First-principles data

Task: estimate the r2SCAN+rVV10//rev-vdW-DF2 result for HCOOH* → HCOO* + H*, Ru(10$\bar{1}$5), 2.4 Me-amd nm⁻² precoverage (1.69 nm² cell, Me-amd: N,N'-dimethylacetamidinate) (remark: the same calculation in rev-vdW-DF2 missed its lab check on clean surfaces' barriers).
Answer: intrinsic activation energy of the surface step, from the adsorbed reactant 0.22 eV and activation barrier for the back reaction starting from separately adsorbed products 1.58 eV

Q: What does r2SCAN ΔSCF on HSE06 geometries give for a Zn atom (bonded to 3 O at 2.01 to 2.15 Å and 1 In at 2.65 Å; 1.7 Å from the defect's centre; 0.1 Å into the amorphous In3GaZn2O8 from the interface) at an O vacancy (charge 0; 0.4 Å into the amorphous HfO2 from the interface) in a stack of amorphous In$_3$GaZn$_2$O$_8$ capped with amorphous HfO$_2$ (remark: atoms' shifts narrowly missed their lab check; one small model of the interface)?
A: The Zn 2p CLS vs. the same atom with the defect absent is -0.31 eV.

Task: estimate the rev-vdW-DF2 result for atomic I adsorbed on Si-terminated IrSi(011) (axes b < a < c) precovered with 4.4 PF$_3$ per nm² (slab cell with a surface area of 1.57 nm²).
Answer: total net Bader charge summed over the adsorbate atoms -0.32 e, Δφ on adsorption 0.02 eV and wavenumber of the stiffest harmonic adsorbate mode 127 cm⁻¹

Task: estimate the transition-state theory on r2SCAN+rVV10 result for the reaction Nb-O + NH3 → Nb-NH2 + H-O of one molecule with one Nb-O bond in Nb$_2$O$_5$ in non-crystalline form (for one representative 2.01 Å Nb–O bond, attacked Nb coordinated by 5 O, leaving O by 3 Nb, at 105° and 124° to the breaking bond) (remark: not checked against measurements; a learned potential made the glass; other bonds change too; includes the molecule's move from another atom, where it may react more easily; rough, as the saddle's unstable mode wasn't resolved; no tunnelling or back reaction).
Answer: decadic logarithm of the kinetic prefactor in s⁻¹ with the zero-point vibrational term at 25 °C 13.2, decadic logarithm of the kinetic prefactor in s⁻¹ with the zero-point vibrational term at 400 °C 12.9 and decadic logarithm of the kinetic prefactor in s⁻¹ with the zero-point vibrational term at 900 °C 12.8

Task: estimate the HSE06 hybrid DFT result for the N$_{\mathrm{O}}$-Li$_{\mathrm{i}}$ complex in wurtzite ZnO (charge +1, spin 1/2, about Cs symmetry, nucleus: Li with 3 O at 1.92 to 1.94 Å and 6 Zn at 2.38 to 2.48 Å, part of the defect, 2.45 Å from the atom with the most spin).
Answer: isotropic hyperfine constant a(⁷Li) -1.90 MHz, axial component b of the ⁷Li hyperfine tensor (A∥ = A$_{iso}$ + 2b) 1.52 MHz, C$_Q$(⁷Li) -0.16 MHz and net unpaired spin inside the atomic Voronoi polyhedron 0.001 electrons

Q: What does r2SCAN meta-GGA give for zinc blende Al0.75Sc0.25N with C on 2.08% of the anion sites and O on 2.08% of the anion sites (stress-free, Al$_{36}$Sc$_{12}$CN$_{46}$O SQS supercell, one configuration) (remark: not checked against measurements)?
A: The lattice parameter a is 4.499 Å.

Q: What does r2SCAN molecular dynamics give for the recoil ejection of H from the surface of bare p(2×2) buckled-dimer (100) surface of silicon modified by adding 6.8 hydrogen atoms per square nanometer (outward normal impulse on an outermost hydrogen atom bound to 1 surface silicon atom, 1.18 nm² simulation cell at 0 K) (remark: not checked against measurements)?
A: The estimated asymptotic outward kinetic energy of H for an initial recoil energy of 3.707 eV is 0.09 eV and the estimated asymptotic outward kinetic energy of H for an initial recoil energy of 5.21 eV is 1.64 eV.

Task: estimate the LC-ωPBE-D3(BJ)/SMD//B3LYP-D4 result for Y–O bond cleavage in Y(OH)F(H$_2$O)-OY(OH)$_2$(H$_2$O) (a cluster model of Y$_2$O$_3$) by HCl in aqueous solution (3 extra explicit H2O, [preassociated etchant] = 1 M, via initial coordination of the entering group to the metal) (remark: this method missed its lab check; the metal has fewer neighbors than in many solids, so may react far more easily than its film; the metal may hold too few waters; ωB97M-V's barriers on metals are below measured ones; forms with a further bridge, which can be much lower, were left out).
Answer: common logarithm of the transition-state theory (TST) rate per bond per second with 1 molar pre-associated etchant at 25 °C 4.8

Task: estimate the HISS + transition-state theory with a kT/h prefactor result for a C dangling bond (backed by three Si) near the interface of SiO2 on the polar faces of 4H-SiC (model 3) (0.7 Å into the 4H-SiC from interface 2, the C face, (000-1), of 4H-SiC against SiO2, total charge 0, reaction: C-H → bare C + H in a nearby bond) (remark: one path at one site in one model; the bonds that change differ from those named; the same calculation in HSE06 missed its lab check).
Answer: decadic logarithm of the forward rate constant in 1/s, corrected for zero-point energy, at 125 °C -35.8, decadic logarithm of the forward rate constant in 1/s, corrected for zero-point energy, at 400 °C -15.7, common logarithm of the zero-point-corrected back-reaction rate in s⁻¹ at 125 °C 8.8 and common logarithm of the zero-point-corrected back-reaction rate in s⁻¹ at 400 °C 10.7

Q: What does r2SCAN+rVV10 on rescaled r2SCAN geometries give for N at a vacancy trap on the Nb sublattice of NbC (Fm$\bar{3}$m) (N coordination: 5 Nb, host C off-site, includes vacancy creation, reference states: gaseous N$_2$ for N, pure element for removed Nb) (remark: not checked against measurements; the defect's cell may have distorted, which slightly raises its energy)?
A: The heat of solution without zero-point correction is 4.52 eV and the E$_{sol}$ incl. r2SCAN ZPE is 4.53 eV.

Task: estimate the r2SCAN ΔSCF result for the Ca$_{\mathrm{Zr}}$-Hf$_{\mathrm{Zr}}$ complex in baddeleyite (ZrO$_2$) (charge -2, atom: O with 2 Zr at 2.11 to 2.19 Å, 1 Hf at 2.14 Å and 1 Ca at 2.29 Å, 2.1 Å from the defect) (remark: such values missed their lab check).
Answer: O 1s core-level shift relative to the same site in the perfect crystal -0.62 eV, O 1s core-level binding energy shift relative to the average over O sites in the perfect crystal -0.40 eV, initial-state contribution to the O 1s core-level shift relative to the same site in the perfect crystal -0.72 eV and ΔE$_B$(O 1s) due to final-state effects (vs. the same site in the pristine host) 0.10 eV

Task: estimate the r2SCAN meta-GGA result for Si-substituted Pca2₁ Hf$_{0.75}$Zr$_{0.25}$O$_2$, 3.12% of cation sites (stress-free, Hf$_{23}$Zr$_8$SiO$_{64}$ SQS supercell, one configuration) (remark: not checked against measurements).
Answer: polycrystalline bulk modulus in the Hill approximation 192 GPa and Hill shear modulus, G$_H$ 100 GPa

Q: What does PBEsol ΔSCF on HSE06 geometries give for an O atom (bonded to 3 Al at 1.81 to 1.96 Å; 4.8 Å from the defect's centre; 4.0 Å into the amorphous Al2O3 from the interface at the C face (000-1) of 4H-SiC) at an O vacancy (charge 0; 1.8 Å into the amorphous Al2O3 from the interface at the C face (000-1) of 4H-SiC) in a stack of Al2O3 on 4H-SiC(0001) (remark: atoms' shifts narrowly missed their lab check; one small model of the interface)?
A: The O 1s CLS vs. the same atom with the defect absent is 0.09 eV, the ΔE$_B$^initial(O 1s) vs. the same atom without the defect is 0.08 eV and the final-state contribution to the O 1s core-level shift relative to the same atom without the defect is 0.01 eV.

Q: What does BEEF-vdW on rev-vdW-DF2 geometries give for an ordered monolayer of the phosphonic acid C6H6F9O3P (R-PO(OH)2 → RPO3H* + H*, R = 1H,1H,2H,2H-perfluorohexyl, H* on a surface anion) on bare SnO$_2$(110) in the rutile structure (coverage 1.86 molecules nm⁻², 2 per surface cell) (remark: not checked against measurements; sensitive to the slab's thickness; protons moved, so the layer isn't quite the equation's product)?
A: The ΔE$_{rxn}$ per molecule (vs uncoated surface + gas, negative if favourable) is -3.67 eV.

Q: What does r2SCAN+rVV10 give for the reaction Ta-O-H* + SiH3(NiPr2) → Ta-O-SiH3* + HNiPr2 (next cycle's ligand exchange; following O-H* + TaCl5 → O-TaCl4* + HCl and then O-TaCl4* + H2O → O-TaCl3(OH)* + HCl and then O-TaCl3(OH)* + H2O → O-TaCl2(OH)2* + HCl and then O-TaCl2(OH)2* + H2O → O-TaCl(OH)3* + HCl and then O-TaCl(OH)3* + H2O → O-Ta(OH)4* + HCl; the grafted Ta is bonded to one O and one OH of the surface) on low-cristobalite SiO$_2$(101) carrying 4.9 single (Q³) SiOH groups per 100 Å² (A$_{cell}$ = 1.63 nm²) (remark: not checked against measurements)?
A: The ΔE$_{ads}$ of the pre-reaction complex (negative when bound) is -1.01 eV, the net energy change from isolated reactants to isolated products is -0.88 eV, the reaction energy ΔE from non-interacting reactants to adsorbed products, desorption not included is -1.45 eV and the desorption energy E$_{des}$ of the gaseous product is 0.57 eV.

Q: What does DD-r2SCAN give for the Al$_{\mathrm{Si}}$-V$_{\mathrm{Si}}$ complex in 4H-SiC (P6$_3$mc) (hexagonal and quasi-cubic Si sites, net spin 1 μB at charge 0 and 2 μB at charge -1, metastable configuration at charge 0) (remark: the same atoms are lower as another defect; may be a broken-symmetry spin state; the spin is unsure; the pair isn't bound at some charges)?
A: The mass-weighted displacement ΔQ between charge states 0 and -1 is 0.91 amu^½ Å and the largest atom displacement on changing charge state, 0/-1 is 0.19 Å.